Calculated properties

| formula | symmetry | system | method | remark | result |
|---|---|---|---|---|---|
| BaAg2As2 | I4/mmm, No. 139 | - | MS-B86bl | - | electronic DOS in a window of about ±0.2 eV centered on the Fermi energy 0.378 states/eV per atom |
| gadolinium ditelluride (GdTe2) | P4/nmm, No. 129 | uniaxial [001] strain of +1% | DFT-HSE06 | doubtful | electronic DOS in a window of about ±0.2 eV centered on the Fermi energy 0.147 states/eV per atom |
| Cu2AsCl | P3m1, No. 156 | at 4.5 GPa | PBEsol+D3(BJ) | - | electronic DOS in a window of about ±0.2 eV centered on the Fermi energy 0.313 states/eV per atom; ⟨v_F⟩ 5.803 10⁵ m/s |
| Heusler FeCo2Ga | - | at 6 GPa | v2-sregTM | - | electronic DOS in a window of about ±0.2 eV centered on the Fermi energy 0.233 states/eV per atom; ⟨v_F⟩ 6.985 10⁵ m/s; spin polarization near E_F 76.16 %; maximum spin magnetic moment on a single atom 2.744 Bohr magnetons |
| TaW7 | P4/mmm, No. 123 | (100)-plane biaxial strain: +2%, cell clamped out of plane | N12 | - | electronic DOS in a window of about ±0.2 eV centered on the Fermi energy 0.377 states/eV per atom; strain energy 24.70 meV atom⁻¹; mean biaxial stress (tension positive) 12.65 GPa |
| MnFePd2 | I4/mmm, No. 139 | keeping the TiFePd2 lattice | DFT-HSE06 | - | electronic DOS in a window of about ±0.2 eV centered on the Fermi energy 0.330 states/eV per atom; spin polarization near E_F -38.11 %; G_H 49.28 GPa; polycrystalline Young's modulus (Hill) 133.0 GPa; single-crystal elastic constant C11 191.5 GPa; single-crystal elastic constant C12 141.5 GPa |
| InGa2AlP2N2 | P2, No. 3 | uniaxial [010] strain of -1% | DFT-r2SCAN | - | electronic DOS in a window of about ±0.2 eV centered on the Fermi energy 0.044 states/eV per atom; strain energy 0.523 meV atom⁻¹; σ (uniaxial, tension positive) -0.956 GPa |
| MoInOF2 | P4/mmm, No. 123 | - | MS0 | - | electronic DOS in a window of about ±0.2 eV centered on the Fermi energy 0.485 states/eV per atom |
| Mn6O | P-31m, No. 162 | - | DFT-PBEsol | - | electronic DOS in a window of about ±0.2 eV centered on the Fermi energy 1.132 states/eV per atom; G_H 124.0 GPa; polycrystalline Young's modulus (Hill) 327.7 GPa; single-crystal elastic constant C11 435.5 GPa; single-crystal elastic constant C12 216.4 GPa; single-crystal elastic constant C13 241.6 GPa |
| CaCrIrGe2 | I-4m2, No. 119 | - | DFT (LDA) | - | electronic DOS in a window of about ±0.2 eV centered on the Fermi energy 0.529 states/eV per atom; spin polarization near E_F 28.13 %; G_H 53.60 GPa; polycrystalline Young's modulus (Hill) 139.8 GPa; single-crystal elastic constant C11 180.3 GPa; single-crystal elastic constant C12 79.73 GPa |
| CrMn2Pd | Fm-3m, No. 225 | - | DFT-HSE06 | doubtful | electronic DOS in a window of about ±0.2 eV centered on the Fermi energy 0.395 states/eV per atom; spin polarization near E_F -8.96 %; maximum spin magnetic moment on a single atom 4.123 Bohr magnetons |
| Zr3Pt3Al2Ga | Amm2, No. 38 | - | DFT-PBEsol | - | electronic DOS in a window of about ±0.2 eV centered on the Fermi energy 0.332 states/eV per atom |